Computed values

| Crystal | Symmetry | Method | Result |
|---|---|---|---|
| Sc5Co2Rh | I4/mcm | r²SCAN | mean net atomic charge of Sc from Bader analysis 1.38 e; mean net atomic charge of Co from Bader analysis -1.93 e; mean net atomic charge of Rh from Bader analysis -3.03 e |
| Co3RuSb8 | P2/m | r²SCAN | mean net atomic charge of Co from Bader analysis -0.19 e; mean net atomic charge of Ru from Bader analysis -0.41 e; mean net atomic charge of Sb from Bader analysis 0.12 e |
| Au4InBi | Cmcm | r²SCAN | mean net atomic charge of Au from Bader analysis -0.37 e; mean net atomic charge of In from Bader analysis 0.78 e; mean net atomic charge of Bi from Bader analysis 0.70 e |
| LiNH2SO3 | Pca21 | r²SCAN | mean net atomic charge of Li from Bader analysis 0.91 e; mean net atomic charge of N from Bader analysis -1.40 e; mean net atomic charge of H from Bader analysis 0.47 e; mean net atomic charge of S from Bader analysis 3.93 e; mean net atomic charge of O from Bader analysis -1.46 e |
| C4H4Li2O6 | P21/c | r2SCAN+rVV10 | mean net atomic charge of Li from Bader analysis 0.90 e; mean net atomic charge of H from Bader analysis 0.36 e; mean net atomic charge of C from Bader analysis 1.14 e; mean net atomic charge of O from Bader analysis -1.30 e |
| Au7Sn5 | P-1 | r²SCAN | mean net atomic charge of Au from Bader analysis -0.50 e; mean net atomic charge of Sn from Bader analysis 0.70 e |
| C7H4Ag2O6S | C2/c | r2SCAN+rVV10 | mean net atomic charge of Ag from Bader analysis 0.71 e; mean net atomic charge of H from Bader analysis 0.24 e; mean net atomic charge of C from Bader analysis 0.29 e; mean net atomic charge of O from Bader analysis -1.30 e; mean net atomic charge of S from Bader analysis 3.36 e |
| Ce(OH)2Cl | P21/m | r2SCAN+U | mean net atomic charge of Ce from Bader analysis 2.22 e; mean net atomic charge of O from Bader analysis -1.30 e; mean net atomic charge of H from Bader analysis 0.58 e; mean net atomic charge of Cl from Bader analysis -0.78 e |
| V23C6 | Fm-3m | r²SCAN | mean net atomic charge of V from Bader analysis 0.51 e; mean net atomic charge of C from Bader analysis -1.96 e |
| ScCoIr2B | P4/mmm | r²SCAN | mean net atomic charge of Sc from Bader analysis 1.71 e; mean net atomic charge of Co from Bader analysis 0.18 e; mean net atomic charge of Ir from Bader analysis -0.88 e; mean net atomic charge of B from Bader analysis -0.13 e |
| CaPtAl | Pnma | r²SCAN | mean net atomic charge of Ca from Bader analysis 1.37 e; mean net atomic charge of Pt from Bader analysis -2.87 e; mean net atomic charge of Al from Bader analysis 1.50 e |
| Ta2VMn3 | P63/mmc | r²SCAN | mean net atomic charge of Ta from Bader analysis 0.57 e; mean net atomic charge of V from Bader analysis 0.47 e; mean net atomic charge of Mn from Bader analysis -0.53 e |
| MgMnPtO6 | P-31c | r²SCAN | mean net atomic charge of Mg from Bader analysis 1.75 e; mean net atomic charge of Mn from Bader analysis 2.04 e; mean net atomic charge of Pt from Bader analysis 1.82 e; mean net atomic charge of O from Bader analysis -0.94 e |
| Sr2Ag4Ga3Sn | P-4m2 | r²SCAN | mean net atomic charge of Sr from Bader analysis 1.42 e; mean net atomic charge of Ag from Bader analysis -0.62 e; mean net atomic charge of Ga from Bader analysis -0.08 e; mean net atomic charge of Sn from Bader analysis -0.11 e |
| CaRe3(OH)3S4·3H2O | P-3 | r2SCAN+rVV10 | mean net atomic charge of Ca from Bader analysis 1.66 e; mean net atomic charge of Re from Bader analysis 1.13 e; mean net atomic charge of O from Bader analysis -1.27 e; mean net atomic charge of H from Bader analysis 0.61 e; mean net atomic charge of S from Bader analysis -0.73 e |
| Li2NiO2 | Immm | r2SCAN+U | mean net atomic charge of Li from Bader analysis 0.89 e; mean net atomic charge of Ni from Bader analysis 0.93 e; mean net atomic charge of O from Bader analysis -1.35 e |